[r2SCAN] Sc4NiAu3 (space group P4/mmm): bulk modulus B = 116 GPa
[r2SCAN] cubic LaPd3Se4 (space group Pm-3n): bulk modulus B = 92 GPa
[r²SCAN+U] orthorhombic TiVO4 (space group Cmmm): bulk modulus B = 250 GPa
[r²SCAN+rVV10] orthorhombic K2PdP2 (space group Cmcm): bulk modulus B = 28 GPa
[r²SCAN+rVV10] tetragonal K2HgSnSe4 (space group I-42m): bulk modulus B = 26 GPa
[r²SCAN+rVV10] orthorhombic Ba3AlP3 (space group Cmce): bulk modulus B = 45 GPa
[r²SCAN+rVV10] orthorhombic CePtGa (space group Pnma): bulk modulus B = 105 GPa
[PBEsol] monoclinic BiTeO4 (space group Cc): bulk modulus B = 89 GPa
[r2SCAN] rhombohedral BaGa2As2O7 (space group R32): bulk modulus B = 66 GPa
[r2SCAN] CoPtF6 (space group R-3): bulk modulus B = 44 GPa
[r2SCAN] orthorhombic La-123: bulk modulus B = 124 GPa
[r²SCAN+rVV10] ScSbS3 (space group Pnma): bulk modulus B = 39 GPa
[r2SCAN] monoclinic Ba2NpO5 (space group C2/c): bulk modulus B = 91 GPa
[r2SCAN] rhombohedral Th3PN3 (space group R-3): bulk modulus B = 108 GPa
[r2SCAN] orthorhombic Fe6AlB2 (space group Immm): bulk modulus B = 181 GPa
[r²SCAN+rVV10] monoclinic Ag2MgSiSe4 (space group Pc): bulk modulus B = 54 GPa
[r²SCAN+rVV10] Al2GeSe (space group I-42d): bulk modulus B = 65 GPa
[r2SCAN] tetragonal CdBeO2 (space group I-42d): bulk modulus B = 154 GPa
[r²SCAN+U] rhombohedral Mg2Ni3O8 (space group R-3m): bulk modulus B = 115 GPa
[r2SCAN] tetragonal BaPdGa6 (space group P4/mmm): bulk modulus B = 68 GPa
[r2SCAN] hedenbergite (CaFeSi2O6): bulk modulus B = 118 GPa [measured: bulk modulus 118 GPa (hedenbergite, adiabatic)]
[r2SCAN] Ca3ScPd4 (space group Pmmm): bulk modulus B = 65 GPa
[r2SCAN] Cu2InAlO4 (space group P-3m1): bulk modulus B = 158 GPa
[r2SCAN] trigonal VFe4Co (space group P3m1): bulk modulus B = 167 GPa
[r2SCAN] Hf4MnZn3 (space group P4/mmm): bulk modulus B = 135 GPa
[r2SCAN] Fe7Co4Ga (space group P-1): bulk modulus B = 183 GPa
[r²SCAN+rVV10] tetragonal dicopper antimonide (space group P4/nmm): bulk modulus B = 108 GPa
[r2SCAN] monoclinic ScHf5N3 (space group C2/m): bulk modulus B = 190 GPa
[r2SCAN] cubic CaHf3N4 (space group Pm-3m): bulk modulus B = 242 GPa
[r2SCAN] Ca2UO5 (space group C2/c): bulk modulus B = 102 GPa
[r²SCAN+rVV10] cubic NaTaN2 (space group Fd-3m): bulk modulus B = 187 GPa
[r2SCAN] tetragonal BaPd2O4 (space group I41/a): bulk modulus B = 98 GPa